DFT results

Formula, Functional, Remark, Result
CoSn deposited on a-HfSiO4, DFT-r2SCAN, a learned potential made the glass, work function of the parted electrode 4.367 eV; unrelaxed work of separation 0.194 J/m²
crystalline TiZrN2 on amorphous Al2O3 with 4.5 O/nm² between them, DFT-r2SCAN, a learned potential made the glass, work function of the parted electrode 5.380 eV
"crystalline AuIr deposited on a-HfO2, with 4.5 O/nm² at the interface", DFT-r2SCAN, a learned potential made the glass, work function of the parted electrode 6.237 eV; unrelaxed work of separation 2.035 J/m²
W3Ta deposited on a-Al2O3, DFT-r2SCAN, a learned potential made the glass, work function of the parted electrode 4.163 eV; unrelaxed work of separation 2.922 J/m²
"largely disordered NiTi deposited on a-Al2O3, with 4.5 O/nm² at the interface", DFT-r2SCAN, a learned potential made the glass, work function of the parted electrode 3.850 eV
NiSr on amorphous Al2O3, DFT-r2SCAN, a learned potential made the glass, work function of the parted electrode 2.532 eV; unrelaxed work of separation 1.964 J/m²
Nb3Rh deposited on a-ZrO2, DFT-r2SCAN, a learned potential made the glass, work function of the parted electrode 3.907 eV; unrelaxed work of separation 3.228 J/m²
"largely disordered calcium deposited on a-ZrO2, with 2 O/nm² at the interface", DFT-r2SCAN, a learned potential made the glass, work function of the parted electrode 3.012 eV; unrelaxed work of separation 4.190 J/m²
"crystalline vanadium deposited on a-Al2O3, with 4.5 O/nm² at the interface", DFT-r2SCAN, a learned potential made the glass, work function of the parted electrode 4.663 eV; unrelaxed work of separation 2.415 J/m²
"crystalline W3HfC4 deposited on a-Al2O3, with 2 O/nm² at the interface", DFT-r2SCAN, a learned potential made the glass, work function of the parted electrode 5.385 eV; unrelaxed work of separation 2.695 J/m²
Mo3Co deposited on a-HfSiO4, DFT-r2SCAN, a learned potential made the glass, work function of the parted electrode 3.961 eV; unrelaxed work of separation 1.662 J/m²
"crystalline Mo3TaC4 deposited on a-Al2O3, with 7 O/nm² at the interface", DFT-r2SCAN, a learned potential made the glass, work function of the parted electrode 5.555 eV
largely disordered LaZr on amorphous ZrO2, DFT-r2SCAN, a learned potential made the glass, work function of the parted electrode 2.842 eV; unrelaxed work of separation 4.680 J/m²
"crystalline Nb3TaC4 deposited on a-HfO2, with 2 O/nm² at the interface", DFT-r2SCAN, a learned potential made the glass, work function of the parted electrode 5.486 eV; unrelaxed work of separation 3.492 J/m²
largely disordered Y3Sc on amorphous Al2O3 with 7 O/nm² between them, DFT-r2SCAN, a learned potential made the glass, work function of the parted electrode 3.160 eV
"largely disordered Al3Pt deposited on a-HfO2, with 4.5 O/nm² at the interface", DFT-r2SCAN, a learned potential made the glass, work function of the parted electrode 4.442 eV
"crystalline Zr3AlN4 deposited on a-ZrO2, with 4.5 O/nm² at the interface", DFT-r2SCAN, a learned potential made the glass, work function of the parted electrode 5.323 eV
"crystalline W3ZrC4 deposited on a-HfO2, with 2 O/nm² at the interface", DFT-r2SCAN, a learned potential made the glass, work function of the parted electrode 5.424 eV; unrelaxed work of separation 3.427 J/m²
crystalline Zr3Cd deposited on a-Al2O3, DFT-r2SCAN, a learned potential made the glass, work function of the parted electrode 3.846 eV; unrelaxed work of separation 2.993 J/m²
"largely disordered Hf3Pt deposited on a-HfO2, with 4.5 O/nm² at the interface", DFT-r2SCAN, a learned potential made the glass, work function of the parted electrode 3.947 eV
Mo3Ir on amorphous ZrO2, DFT-r2SCAN, a learned potential made the glass, work function of the parted electrode 4.113 eV; unrelaxed work of separation 2.743 J/m²
Al3Hf on amorphous Al2O3, DFT-r2SCAN, a learned potential made the glass, work function of the parted electrode 4.076 eV; unrelaxed work of separation 1.534 J/m²
"crystalline Mo3HfC4 deposited on a-HfO2, with 7 O/nm² at the interface", DFT-r2SCAN, a learned potential made the glass, work function of the parted electrode 5.409 eV
Mn3Al deposited on a-Al2O3, DFT-r2SCAN, a learned potential made the glass, work function of the parted electrode 4.165 eV; unrelaxed work of separation 1.660 J/m²